crystal	space group	case	theory	remark	result
Co3NiSi4	R3	neutral Ni vacancy, 32-atom supercell, referenced to the pure elements	r2SCAN	doubtful: it includes the strain energy of another functional's geometry	energy of formation 1.31 eV
In2CS	P3m1	-	PBEsol	-	calculated HOMO-LUMO energy gap ΔE_HL 0.000 eV
Sc3InAlN5(110) slab	I4mm	d_slab = 6.7 Å	PBEsol	-	mean nearest-neighbour distance 2.111 Å; slab thickness between the outermost nuclei 4.662 Å; minimum nearest-neighbour distance 1.931 Å
Ti4MoWNi2Si8	Cm	-	PET-OMat-S (machine-learned potential)	-	mean atomic volume 14.3 Å^3/atom
ordered GaTe0.5S0.5	-	freestanding sheet	r2SCAN	-	harmonic average of the effective mass of holes over crystal directions 0.188 m_e
RuCoZnGe(110) slab	F-43m	d_slab = 8.2 Å	PBEsol	-	surface energy σ 1.83 J m⁻²
LaYHf2O7	Imma	neutral Hf-on-La antisite defect, simulation box of 44 atoms	PBEsol	-	mean outward displacement of first-shell atoms from the defect site -0.219 Å; maximum atomic displacement in the host lattice 0.266 Å
ordered AlP0.75As0.25	R3m	-	r2SCANh	-	calculated energy band gap 2.09 eV
Sc2AlGaO6	Cm	-	SevenNet-l3i5 (machine-learned potential)	-	mean atomic volume 11.3 Å^3/atom
Cu3AgBr4	P-43m	-	AM05	-	mean atomic volume 24.4 Å^3/atom
NaZnP(100) slab	P4/nmm	d_slab = 6.0 Å	HSEsol	-	E_vac − E_CBM 3.18 eV
Zn3TeO6	R3	Fe substituting for Zn (site 1 of 3), 16.7% Fe	r2SCAN	-	a 5.212 Å; unit cell dimension c 13.84 Å; average bond length at the dopant site (6 nearest neighbors) 2.070 Å; volume change per atom 1.175 %
Fe3Co4Ni5	Pmm2	-	LDA	-	near-Fermi-level density of states (DOS, window half-width ≈ 0.4 eV) 0.970 states/eV per atom; spin polarization near the Fermi level -34.70 %; highest spin magnetic moment among all atomic sites 2.637 μ_B
CaPbTe2(11-20) slab	R-3m	d_slab = 6.8 Å	PBE0@PBE	-	IP 4.77 eV
ordered SrS0.25Se0.75(10-10) slab	R-3m	d_slab = 6.3 Å	RPBE	-	IP 3.82 eV
Sn4As3	R-3m	Ga at the Sn position (3-fold site), on 1 of 16 sublattice sites	PW91	doubtful: the average over energy may be far from the value at the Fermi level itself, and can even change the other way	near-Fermi-level density of states (DOS, window half-width ≈ 0.4 eV) 0.368 states/eV per atom
TaWMo4P6	Pmm2	neutral interstitial H, 24-atom supercell, referenced to the pure elements	vdW-DF-cx	doubtful: it includes the strain energy of another functional's geometry	energy of formation 0.27 eV
double perovskite MgLa2TiO6(010) slab	-	d_slab = 5.6 Å	PBEsol	-	IP 5.25 eV
C15 CaAl2	Fd-3m	Zr at the Ca position, x_Zr = 12.5%	r2SCAN	-	near-Fermi-level density of states (DOS, window half-width ≈ 0.4 eV) 0.410 states/eV per atom
In2AlP3	P3m1	Hg at the In position (site 2 of 2), x_Hg = 12.5%	PBE	-	a 4.083 Å; unit cell dimension c 10.13 Å; average bond length at the dopant site (4 nearest neighbors) 2.563 Å; volume change per atom -0.370 %
SnCdTe2(11-20) slab	R-3m	d_slab = 4.4 Å	PBEsol	-	mean nearest-neighbour distance 2.819 Å; slab thickness between the outermost nuclei 2.501 Å; minimum nearest-neighbour distance 2.793 Å
VAlSb	P3112	-	PBE	-	theoretical density 6.459 g cm⁻³; mean nearest-neighbour distance 2.755 Å; a 5.020 Å; unit cell dimension c 7.057 Å; Sb–neighbour distance averaged over the 14 closest atoms 3.017 Å
TiMoTe4	P-6m2	neutral interstitial F, (0001)-oriented, in-plane biaxial strain of +1.5%, supercell size 24 atoms	rev-vdW-DF2	-	maximum atomic displacement in the host lattice 0.124 Å
Ta4HfNbC6	Cmmm	-	PET-OMat-S (machine-learned potential)	-	ΔH_f -0.69 eV per atom